Task: estimate the DFT-PBEsol result for HfO₂:Al (Pca2₁, 6.25% cation-site substitution, 1.56% of O sites vacant for charge balance) (0 GPa, one Hf₃₀Al₂O₆₃ quasirandom supercell, spatially uniform +P to −P switching, tetragonal pathway) (remark: the same calculation in r2SCAN+rVV10 missed its lab check; the tetragonal structure is distorted; real films switch at far lower fields).
Answer: homogeneous-switching coercive field from the path's steepest slope, forward 12.0 MV/cm and intrinsic coercive field from the maximum slope of the switching path, backward 8.9 MV/cm

Q: What does r2SCAN+rVV10 give for polar orthorhombic (Pca21) HfO₂ with Nb on 3.12% of the cation sites and N on 1.56% of the anion sites (fully relaxed, one Hf₃₁NbO₆₃N SQS, uniform shift-across (SA) switching path through Pbcm, O passing through the cation planes) (remark: this method missed its lab check; real films switch at far lower fields)?
A: The homogeneous-switching coercive field from the path's steepest slope, forward is 19.4 MV/cm and the intrinsic coercive field from the maximum slope of the switching path, backward is 18.9 MV/cm.

Q: What does r2SCAN+rVV10 give for Al-doped, O-deficient Pca2_1 Hf₀.₅Zr₀.₅O₂ with Al on 6.25% of cation sites and O vacancies on 1.56% (charge-compensating) plus 3.12% (uncompensated) of the O sites (0 GPa, one Hf₁₅Zr₁₅Al₂O₆₁ quasirandom supercell, spatially uniform +P to −P switching, tetragonal pathway) (remark: this method missed its lab check; real films switch at far lower fields)?
A: The homogeneous-switching coercive field from the path's steepest slope, forward is 19.8 MV/cm and the intrinsic coercive field from the maximum slope of the switching path, backward is 14.2 MV/cm.

Task: estimate the DFT-PBEsol result for polar orthorhombic (Pca21) HfO2 with Se on 6.25% of the anion sites (stress-free Hf₃₂O₆₀Se₄ supercell, uniform polarization switching through the Pbcm phase, oxygen passing through the cation planes) (remark: the same calculation in r2SCAN+rVV10 missed its lab check; real films switch at far lower fields).
Answer: homogeneous-switching coercive field from the path's steepest slope, forward 10.1 MV/cm and intrinsic coercive field from the maximum slope of the switching path, backward 10.3 MV/cm

Task: estimate the r2SCAN+rVV10 result for Y-doped, O-deficient Pca2_1 HfO₂ with Y on 6.25% of cation sites and O vacancies on 1.56% (charge-compensating) plus 3.12% (uncompensated) of the O sites (fully relaxed, one Hf₃₀Y₂O₆₁ SQS, uniform shift-across (SA) switching path through Pbcm, O passing through the cation planes) (remark: this method missed its lab check; an electronic state is unsure; real films switch at far lower fields).
Answer: homogeneous-switching coercive field from the path's steepest slope, forward 17.5 MV/cm and intrinsic coercive field from the maximum slope of the switching path, backward 16.0 MV/cm

Q: What does r2SCAN+rVV10 give for wurtzite GaN with B on 16.7% of the cation sites ((0001) film at -2% biaxial strain, one quasi-random Ga40B8N48 cell, uniform polarization reversal through the layered hexagonal structure) (remark: this method missed its lab check; real films switch at far lower fields)?
A: The homogeneous-switching coercive field from the path's steepest slope, forward is 45.1 MV/cm and the intrinsic coercive field from the maximum slope of the switching path, backward is 42.8 MV/cm.

Task: estimate the r2SCAN+rVV10 result for wurtzite Al₀.₇₅Sc₀.₂₅N containing 8.33 at.% gallium relative to total cations ((0001) thin film, in-plane biaxial strain +1%, one Al₃₂Sc₁₂Ga₄N₄₈ quasirandom supercell, homogeneous ferroelectric switching along the path through the planar h-BN-like configuration) (remark: this method missed its lab check; real films switch at far lower fields).
Answer: homogeneous-switching coercive field from the path's steepest slope, forward 24.0 MV/cm and intrinsic coercive field from the maximum slope of the switching path, backward 23.3 MV/cm

Q: What does r2SCAN+rVV10 give for o-Hf₀.₂₅Zr₀.₇₅O₂ (Pca2₁, polar) (fully relaxed, one Zr₂₄Hf₈O₆₄ SQS, uniform shift-across (SA) switching path through Pbcm, O passing through the cation planes) (remark: this method missed its lab check; real films switch at far lower fields)?
A: The homogeneous-switching coercive field from the path's steepest slope, forward is 14.6 MV/cm and the intrinsic coercive field from the maximum slope of the switching path, backward is 14.6 MV/cm.

Task: estimate the DFT (LDA) result for wurtzite AlN containing 16.7 at.% gadolinium relative to total cations ((0001) thin film, in-plane biaxial strain +2%, one Al₄₀Gd₈N₄₈ quasirandom supercell, homogeneous ferroelectric switching along the path through the planar h-BN-like configuration) (remark: the same calculation in r2SCAN+rVV10 missed its lab check; real films switch at far lower fields).
Answer: homogeneous-switching coercive field from the path's steepest slope, forward 25.1 MV/cm and intrinsic coercive field from the maximum slope of the switching path, backward 24.7 MV/cm

Task: estimate the DFT-PBEsol result for Ce-doped polar orthorhombic Hf₀.₅Zr₀.₅O₂ (Pca2₁) with Ce on 6.25% of cation sites (biaxially strained (-3%) (001) film, single Hf₁₅Zr₁₅Ce₂O₆₄ SQS, coherent polarization reversal by exchange of the polar and nonpolar spacer layers) (remark: the same calculation in r2SCAN+rVV10 missed its lab check; real films switch at far lower fields).
Answer: homogeneous-switching coercive field from the path's steepest slope, forward 12.6 MV/cm and intrinsic coercive field from the maximum slope of the switching path, backward 12.4 MV/cm

Task: estimate the DFT-PBEsol result for ZrO₂:Y (Pca2₁, 6.25% cation-site substitution, 1.56% of O sites vacant for charge balance) (biaxially strained (0%) (001) film, single Zr₃₀Y₂O₆₃ SQS, coherent polarization reversal by exchange of the polar and nonpolar spacer layers) (remark: the same calculation in r2SCAN+rVV10 missed its lab check; real films switch at far lower fields).
Answer: homogeneous-switching coercive field from the path's steepest slope, forward 7.3 MV/cm and intrinsic coercive field from the maximum slope of the switching path, backward 5.2 MV/cm

Task: estimate the r2SCAN+rVV10 result for polar orthorhombic (Pca21) Hf0.5Zr0.5O2 ((001) film at -2% biaxial strain, one quasi-random Hf16Zr16O64 cell, uniform polarization reversal through the tetragonal structure) (remark: this method missed its lab check; real films switch at far lower fields).
Answer: homogeneous-switching coercive field from the path's steepest slope, forward 16.0 MV/cm and intrinsic coercive field from the maximum slope of the switching path, backward 16.0 MV/cm

Q: What does r2SCAN+rVV10 give for Ce-doped polar orthorhombic HfO₂ (Pca2₁) with Ce on 6.25% of cation sites (biaxially strained (-1%) (001) film, single Hf₃₀Ce₂O₆₄ SQS, coherent polarization reversal by exchange of the polar and nonpolar spacer layers) (remark: this method missed its lab check; real films switch at far lower fields)?
A: The homogeneous-switching coercive field from the path's steepest slope, forward is 17.3 MV/cm and the intrinsic coercive field from the maximum slope of the switching path, backward is 17.4 MV/cm.

Task: estimate the DFT-r2SCAN result for Ge-doped polar orthorhombic Hf₀.₅Zr₀.₅O₂ (Pca2₁) with Ge on 6.25% of cation sites (biaxially strained (-1%) (111) film, single Hf₁₅Zr₁₅Ge₂O₆₄ SQS, coherent polarization reversal by exchange of the polar and nonpolar spacer layers) (remark: the same calculation in r2SCAN+rVV10 missed its lab check; real films switch at far lower fields).
Answer: homogeneous-switching coercive field from the path's steepest slope, forward 8.1 MV/cm and intrinsic coercive field from the maximum slope of the switching path, backward 8.8 MV/cm

Task: estimate the DFT (LDA) result for polar orthorhombic (Pca21) Hf₀.₅Zr₀.₅O₂ with Sc on 3.12% of the cation sites and Ta on 3.12% of the cation sites (0 GPa, one Hf₁₅Zr₁₅ScTaO₆₄ quasirandom supercell, spatially uniform +P to −P switching, tetragonal pathway) (remark: the same calculation in r2SCAN+rVV10 missed its lab check; real films switch at far lower fields).
Answer: homogeneous-switching coercive field from the path's steepest slope, forward 14.7 MV/cm and intrinsic coercive field from the maximum slope of the switching path, backward 14.9 MV/cm

Task: estimate the r2SCAN+rVV10 result for polar orthorhombic (space group No. 29) ZrO₂ co-substituted with Al (12.5% of cation sites) and Ti (6.25% of cation sites) plus compensating O-site vacancies (3.12% of O sites) (zero stress, single Zr₂₆Al₄Ti₂O₆₂ SQS cell, homogeneous polarization switching with polar and spacer layers interchanged) (remark: this method missed its lab check; real films switch at far lower fields).
Answer: homogeneous-switching coercive field from the path's steepest slope, forward 8.5 MV/cm and intrinsic coercive field from the maximum slope of the switching path, backward 7.0 MV/cm

Q: What does DFT-r2SCAN give for polar orthorhombic (Pca2_1) ZrO₂, Sn on 6.25% of cation sites, uncompensated O vacancies on 1.56% of O sites (zero stress, single Zr₃₀Sn₂O₆₃ SQS cell, homogeneous polarization switching with polar and spacer layers interchanged) (remark: the same calculation in r2SCAN+rVV10 missed its lab check; real films switch at far lower fields)?
A: The homogeneous-switching coercive field from the path's steepest slope, forward is 8.2 MV/cm and the intrinsic coercive field from the maximum slope of the switching path, backward is 6.3 MV/cm.

Task: estimate the r2SCAN+rVV10 result for w-Al₀.₇₅Sc₀.₂₅N with 12.5% Hf and 4.17% compensating vacancies on the cation sublattice (zero stress, one Al₂₈Sc₁₂Hf₆N₄₈ SQS supercell, coherent switching path through the planar layered-hexagonal structure) (remark: this method missed its lab check; real films switch at far lower fields).
Answer: homogeneous-switching coercive field from the path's steepest slope, forward 9.1 MV/cm and intrinsic coercive field from the maximum slope of the switching path, backward 8.1 MV/cm

Q: What does r2SCAN+rVV10 give for polar orthorhombic (Pca21) Hf₀.₅Zr₀.₅O₂ with Gd on 12.5% of the cation sites and Ta on 12.5% of the cation sites (zero stress, single Hf₁₂Zr₁₂Gd₄Ta₄O₆₄ SQS cell, homogeneous polarization switching with polar and spacer layers interchanged) (remark: this method missed its lab check; another path to the same state is lower; real films switch at far lower fields)?
A: The homogeneous-switching coercive field from the path's steepest slope, forward is 10.7 MV/cm and the intrinsic coercive field from the maximum slope of the switching path, backward is 12.6 MV/cm.

Q: What does DFT-r2SCAN give for polar orthorhombic (Pca21) HfO2 with Zr on 75% of the cation sites, with the dopants filling adjacent cation planes in turn, normal to the polar phase's c axis (stress-free, Zr24Hf8O64 cell, uniform polarization reversal with the polar and spacer layers swapping roles) (remark: the same calculation in r2SCAN+rVV10 missed its lab check; another path to the same state is lower; real films switch at far lower fields)?
A: The homogeneous-switching coercive field from the path's steepest slope, forward is 13.6 MV/cm and the intrinsic coercive field from the maximum slope of the switching path, backward is 13.7 MV/cm.

Task: estimate the DFT (LDA) result for ZrO₂:Dy (Pca2₁, 6.25% cation-site substitution, 1.56% of O sites vacant for charge balance) (zero stress, single Zr₃₀Dy₂O₆₃ SQS cell, homogeneous polarization switching with polar and spacer layers interchanged) (remark: the same calculation in r2SCAN+rVV10 missed its lab check; real films switch at far lower fields).
Answer: homogeneous-switching coercive field from the path's steepest slope, forward 8.7 MV/cm and intrinsic coercive field from the maximum slope of the switching path, backward 7.1 MV/cm

Q: What does DFT (LDA) give for Sn-doped polar orthorhombic HfO₂ (Pca2₁) with Sn on 6.25% of cation sites (zero stress, single Hf₃₀Sn₂O₆₄ SQS cell, homogeneous polarization switching with polar and spacer layers interchanged) (remark: the same calculation in r2SCAN+rVV10 missed its lab check; real films switch at far lower fields)?
A: The homogeneous-switching coercive field from the path's steepest slope, forward is 18.5 MV/cm and the intrinsic coercive field from the maximum slope of the switching path, backward is 18.5 MV/cm.

Task: estimate the r2SCAN+rVV10 result for Ti-doped polar orthorhombic HfO₂ (Pca2₁) with Ti on 9.38% of cation sites (zero stress, single Hf₂₉Ti₃O₆₄ SQS cell, homogeneous polarization switching with polar and spacer layers interchanged) (remark: this method missed its lab check; real films switch at far lower fields).
Answer: homogeneous-switching coercive field from the path's steepest slope, forward 11.6 MV/cm and intrinsic coercive field from the maximum slope of the switching path, backward 11.8 MV/cm

Q: What does r2SCAN+rVV10 give for ZrO₂:Co (Pca2₁, 6.25% cation-site substitution, 3.12% of O sites vacant for charge balance) (0 GPa, one Zr₃₀Co₂O₆₂ quasirandom supercell, spatially uniform +P to −P switching, tetragonal pathway) (remark: this method missed its lab check; probably an upper bound; real films switch at far lower fields)?
A: The homogeneous-switching coercive field from the path's steepest slope, forward is 7.0 MV/cm and the intrinsic coercive field from the maximum slope of the switching path, backward is 3.8 MV/cm.

Q: What does DFT-PBEsol give for Hf₀.₅Zr₀.₅O₂:Sb (Pca2₁, 6.25% cation-site substitution, 1.56% of O sites vacant for charge balance) (fully relaxed, one Hf₁₅Zr₁₅Sb₂O₆₃ SQS, uniform shift-across (SA) switching path through Pbcm, O passing through the cation planes) (remark: the same calculation in r2SCAN+rVV10 missed its lab check; real films switch at far lower fields)?
A: The homogeneous-switching coercive field from the path's steepest slope, forward is 15.3 MV/cm and the intrinsic coercive field from the maximum slope of the switching path, backward is 16.4 MV/cm.

Q: What does DFT-r2SCAN give for Hf₀.₅Zr₀.₅O₂:Sc (Pca2₁, 6.25% cation-site substitution, 1.56% of O sites vacant for charge balance) (uniform switching through the tetragonal structure, (111) film, ε_biax = +3%, one quasirandom Hf₁₅Zr₁₅Sc₂O₆₃ cell) (remark: the same calculation in r2SCAN+rVV10 missed its lab check; real films switch at far lower fields)?
A: The homogeneous-switching coercive field from the path's steepest slope, forward is 5.0 MV/cm and the intrinsic coercive field from the maximum slope of the switching path, backward is 3.3 MV/cm.

Q: What does DFT-PBEsol give for Hf₀.₅Zr₀.₅O₂:La (Pca2₁, 6.25% cation-site substitution, 1.56% of O sites vacant for charge balance) ((111) layer under equibiaxial strain of -1%, one Hf₁₅Zr₁₅La₂O₆₃ special quasi-random cell, domain-wall-free switching through Pbcm with oxygen displaced across the cation layers) (remark: the same calculation in r2SCAN+rVV10 missed its lab check; real films switch at far lower fields)?
A: The homogeneous-switching coercive field from the path's steepest slope, forward is 16.3 MV/cm and the intrinsic coercive field from the maximum slope of the switching path, backward is 15.7 MV/cm.

Q: What does DFT-PBEsol give for wurtzite AlN with Gd on 16.7% of the cation sites (stress-free, one quasi-random Al40Gd8N48 cell, uniform polarization reversal through the layered hexagonal structure) (remark: the same calculation in r2SCAN+rVV10 missed its lab check; real films switch at far lower fields)?
A: The homogeneous-switching coercive field from the path's steepest slope, forward is 28.6 MV/cm and the intrinsic coercive field from the maximum slope of the switching path, backward is 27.7 MV/cm.

Task: estimate the DFT (LDA) result for wurtzite AlN with 16.7% Zn and 16.7% Ti on the cation sublattice (zero stress, one Al₃₂Zn₈Ti₈N₄₈ SQS supercell, coherent switching path through the planar layered-hexagonal structure) (remark: the same calculation in r2SCAN+rVV10 missed its lab check; real films switch at far lower fields).
Answer: homogeneous-switching coercive field from the path's steepest slope, forward 17.3 MV/cm and intrinsic coercive field from the maximum slope of the switching path, backward 17.0 MV/cm

Task: estimate the r2SCAN+rVV10 result for polar orthorhombic (Pca21) Hf₀.₅Zr₀.₅O₂ with Gd on 6.25% of the cation sites and F on 3.12% of the anion sites (fully relaxed, one Hf₁₅Zr₁₅Gd₂O₆₂F₂ SQS, uniform shift-across (SA) switching path through Pbcm, O passing through the cation planes) (remark: this method missed its lab check; real films switch at far lower fields).
Answer: homogeneous-switching coercive field from the path's steepest slope, forward 15.0 MV/cm and intrinsic coercive field from the maximum slope of the switching path, backward 14.9 MV/cm

Task: estimate the r2SCAN+rVV10 result for polar orthorhombic (Pca21) HfO₂ with Y on 12.5% of the cation sites and F on 6.25% of the anion sites (0 GPa, one Hf₂₈Y₄O₆₀F₄ quasirandom supercell, spatially uniform +P to −P switching, tetragonal pathway) (remark: this method missed its lab check; real films switch at far lower fields).
Answer: homogeneous-switching coercive field from the path's steepest slope, forward 17.9 MV/cm and intrinsic coercive field from the maximum slope of the switching path, backward 14.9 MV/cm

Task: estimate the r2SCAN+rVV10 result for wurtzite GaN with Y on 8.33% of the cation sites ((0001) film at +3% biaxial strain, one quasi-random Ga44Y4N48 cell, uniform polarization reversal through the layered hexagonal structure) (remark: this method missed its lab check; real films switch at far lower fields).
Answer: homogeneous-switching coercive field from the path's steepest slope, forward 31.0 MV/cm and intrinsic coercive field from the maximum slope of the switching path, backward 31.0 MV/cm